First-principles data

Compound	Space group	System	Theory	Remark	Result
EuZn2Sb2	P-3m1	Ga at the Zn position (Ga_Zn), -2% biaxial strain in the (0001) plane (indexed on the ordered cell), 1 in 12	PBEsol	-	density of states within about 0.4 eV of the Fermi energy 1.042 states/eV per atom; spin polarisation near the Fermi level 86.28 %; total magnetic moment per cell 42.14 μB; highest spin magnetic moment among all atomic sites 6.808 μB
HfRh6Sb	P4/mmm	-	r2SCAN	-	density of states within about 0.4 eV of the Fermi energy 0.675 states/eV per atom
HfTi5Nb2N8	I4/mmm	Fe substituting for Ti (site 1 of 2), 10% Fe	r2SCAN	-	density of states within about 0.4 eV of the Fermi energy 0.451 states/eV per atom; spin polarisation near the Fermi level -3.26 %; total magnetic moment per cell 3.652 μB; highest spin magnetic moment among all atomic sites 3.316 μB
Mo3Ge2Si4	I4/mmm	-	HSE06	-	density of states within about 0.4 eV of the Fermi energy 0.072 states/eV per atom; Voigt–Reuss–Hill shear modulus 189.1 GPa; Young's modulus (Voigt–Reuss–Hill average) 438.5 GPa; second-order elastic constant C11 413.1 GPa; second-order elastic constant C12 118.7 GPa; second-order elastic constant C13 92.86 GPa
La2Cu3Ge	Fmmm	-	r2SCAN	-	density of states within about 0.4 eV of the Fermi energy 0.614 states/eV per atom
YNiGe	Pnma	neutral interstitial B atom (B_i), calculated in a cell of 24 atoms	LDA	-	density of states within about 0.4 eV of the Fermi energy 0.532 states/eV per atom
Zn7Al	Fm-3m	-	r2SCAN+D3(BJ)	-	density of states within about 0.4 eV of the Fermi energy 0.291 states/eV per atom
BaAuP	P-3m1	neutral missing Ba atom (V_Ba), calculated in a cell of 54 atoms	r2SCAN	-	density of states within about 0.4 eV of the Fermi energy 0.133 states/eV per atom
BaSr3Au2O	Immm	-	TM	-	density of states within about 0.4 eV of the Fermi energy 0.592 states/eV per atom
Ti2MoAl8Ni	P3m1	-	N12-SX	-	density of states within about 0.4 eV of the Fermi energy 0.381 states/eV per atom
Ta3NbMoS10	R3m	neutral missing S atom (V_S) (site 4 of 10), calculated in a cell of 45 atoms	r2SCAN	-	density of states within about 0.4 eV of the Fermi energy 0.474 states/eV per atom
SrMgAl4	P6/mmm	-	WC	-	density of states within about 0.4 eV of the Fermi energy 0.488 states/eV per atom
Nb2MoSiGe	Pmc2_1	-	SCAN	-	density of states within about 0.4 eV of the Fermi energy 0.582 states/eV per atom
Mn3Co4Pt	P4mm	-	PBEsol	doubtful	density of states within about 0.4 eV of the Fermi energy 1.349 states/eV per atom; spin polarisation near the Fermi level -12.93 %; highest spin magnetic moment among all atomic sites 1.821 μB
SmNi4Sn2	I4/mcm	-	r2SCAN	-	density of states within about 0.4 eV of the Fermi energy 1.049 states/eV per atom; spin polarisation near the Fermi level 36.13 %; highest spin magnetic moment among all atomic sites 5.533 μB
Mn2AgAl3	P4/mmm	neutral Al on the Mn site (Al_Mn), calculated in a cell of 24 atoms	LDA	-	density of states within about 0.4 eV of the Fermi energy 0.478 states/eV per atom; spin polarisation near the Fermi level -20.19 %; total magnetic moment per cell 16.65 μB; highest spin magnetic moment among all atomic sites 2.626 μB